Simulation summary

Within HSE06, Pt at an interstitial site in 4H-CSi (4H polytype, charge +1, spin 1/2, about C1 symmetry, nucleus: Pt with 3 C at 1.93 to 2.18 Å and 4 Si at 2.14 to 2.53 Å, part of the defect, 1.93 Å from the atom with the most spin) is found to have a net spin on the atom (in its Voronoi cell) of 0.155 electrons, a net s spin on the atom (in its PAW sphere) of -0.001 electrons, a net p spin on the atom (in its PAW sphere) of 0.002 electrons and a net d spin on the atom (in its PAW sphere) of 0.152 electrons. A S–Mg defect pair (S_O–Mg_Hf) in monoclinic HfO2 (charge -1, spin 1/2, on the O site with 3 Hf at a mean 2.08 Å, about C1 symmetry, nucleus: Hf with 6 O at 2.04 to 2.23 Å and 1 S at 2.75 Å, 2.75 Å from the atom with the most spin) was studied in HSE06 (remark: this charge is never the stable one), where its net spin on the atom (in its Voronoi cell) equals 0.050 electrons, its net s spin on the atom (in its PAW sphere) equals 0.001 electrons, its net p spin on the atom (in its PAW sphere) equals 0.003 electrons and its net d spin on the atom (in its PAW sphere) equals 0.026 electrons.